DFT results

## YOI in #129, free-standing 2D crystal, 3-layer stack
PBE+D3(BJ) results
mean nearest-neighbor separation: 2.613 Å
out-of-plane distance between the outermost atoms: 24.26 Å
average layer spacing d_avg: 9.131 Å

## LiGe in #141, (001) surface, 17.1 Å thick
DFT-PBEsol results
mean nearest-neighbor separation: 2.681 Å
vertical distance between the film's topmost and bottommost nuclei: 15.68 Å
closest atom–atom distance: 2.622 Å

## Al2Cu2AgNi in #99, (110) surface, 4.3 Å thick
DFT-PBE results
mean nearest-neighbor separation: 2.501 Å
vertical distance between the film's topmost and bottommost nuclei: 2.486 Å
closest atom–atom distance: 2.441 Å

## InS in #160, point defect Sb_S (site 2 of 2), 1 out of 14
PBE+D3(BJ) results
lattice parameter a: 3.936 Å
c lattice constant: 23.93 Å
avg. dopant–NN distance (3 neighbors): 2.768 Å
change in average atomic volume: 2.171 %

## rock-salt ScN, (001) surface, 9.0 Å thick
DFT (r2SCAN) results
electron affinity χ: 3.2 eV

## Bi2Se3 in Pnma, (010) surface, 8.2 Å film
DFT (LDA) results
computed Eg^dir: 1.190 eV
experimental value: bulk Bi2Se3 (tetradymite, R-3m): band gap 0.27 eV (298 K)

## TiGeSi in C2/c
RPBE results
computed Eg: 0.0 eV

## AlScLa2O6 in #148, point defect Zn_Al, 1 out of 4
DFT-PBEsol results
lattice parameter a: 5.583 Å
c lattice constant: 13.40 Å
avg. dopant–NN distance (6 neighbors): 2.014 Å
change in average atomic volume: 1.278 %

## Al3CuNiPt in #160
DFT (r2SCAN) results
lattice parameter a: 4.027 Å
c lattice constant: 20.22 Å

## Ga4TeSe2S in P3m1, Br substituting for S, 1 in 4
PBE+D3 results
computed electronic gap between occupied and empty levels: 0.000 eV

## zinc-blende GaSb in #216, (110) surface, 11.0 Å thick
revPBE results
ionization potential (IP): 4.5 eV
experimental value: ionisation energy 4.76 eV (single crystal, (110) face, photoelectric threshold)

## GeBiSbTe4 in R3m, sheet, 1 layer
DFT-PBE results
remark: doubtful
ionization potential (IP): 5.2 eV

## BiAgK2 in #63, neutral point defect V_Ag, 32-atom cell, chemical potentials of the pure elements
PBE+D3(BJ) results
remark: doubtful: it includes the strain energy of another functional's geometry
E_f: 0.7 eV

## AlInO3 in #155
SevenNet-l3i5 (machine-learned potential) results
bulk modulus B0: 189 GPa

## AgLiO in #111, point defect Pd_Li, 1 out of 8
DFT-PBE results
remark: doubtful: the moment doesn't fit the electron count, so bands are partly filled on this k-mesh
computed largest gap near EF: 0.508 eV
computed electronic gap between occupied and empty levels: 0.000 eV

## GaInTe2 in #166, (11-20) surface, 4.2 Å thick
RPBE results
remark: doubtful: it includes the strain energy of another functional's geometry
specific surface energy: -0.1 J/m²